Crystal; Symmetry; Case; Method; Remark; Result
cadmium monosulfide; P6_3mc; mobile electrons; r²SCAN+SOC; -; highest power factor over relaxation time (900 K) 7.9 ×10¹⁰ W/(m K² s)
Zn7P10; Fdd2; mobile electrons; HSE06+SOC; -; "highest power factor over relaxation time (600 K) 20 ×10¹⁰ W/(m K² s); highest power factor over relaxation time (900 K) 30 ×10¹⁰ W/(m K² s)"
LaYCu2O2S2; P4mm; mobile electrons; HSE06+SOC; -; "highest power factor over relaxation time (with a coefficient of at least 100 microvolt per K, 300 K) 2.7 ×10¹⁰ W/(m K² s); highest power factor over relaxation time (with a coefficient of at least 100 microvolt per K, 600 K) 8.0 ×10¹⁰ W/(m K² s)"
zinc monosulfide; P3m1; valence-band holes; r²SCAN+SOC; -; highest power factor over relaxation time (with a coefficient of at least 100 microvolt per K, 300 K) 8.4 ×10¹⁰ W/(m K² s)
Ba3In2(PO4)4; P2_1/c; valence-band holes; HSE06+SOC; The holes are so heavy that they may hop rather than move in bands, which the calculation assumes; "highest power factor over relaxation time (300 K) 5.3 ×10¹⁰ W/(m K² s); highest power factor over relaxation time (600 K) 6.2 ×10¹⁰ W/(m K² s); highest power factor over relaxation time (900 K) 6.5 ×10¹⁰ W/(m K² s)"
ordered PbZr0.75Ti0.25O3; Cm; valence-band holes; HSE06+SOC; -; highest power factor over relaxation time (900 K) 64 ×10¹⁰ W/(m K² s)
FeAs4; C2/m; electrons; HSE06+SOC; -; "highest power factor over relaxation time (300 K) 17 ×10¹⁰ W/(m K² s); highest power factor over relaxation time (600 K) 48 ×10¹⁰ W/(m K² s); highest power factor over relaxation time (900 K) 85 ×10¹⁰ W/(m K² s)"
β-barium dihydroxide; -; valence-band holes; r²SCAN+SOC; The holes are so heavy that they may hop rather than move in bands, which the calculation assumes; "highest power factor over relaxation time (300 K) 4.4 ×10¹⁰ W/(m K² s); highest power factor over relaxation time (600 K) 6.0 ×10¹⁰ W/(m K² s); highest power factor over relaxation time (900 K) 6.5 ×10¹⁰ W/(m K² s)"